Simulation summary

Ni2PtPd5Co4 (space group P1), P1 order with 40% unlike pairs / r2SCAN+rVV10 / net spin moment: 0.96 μB/atom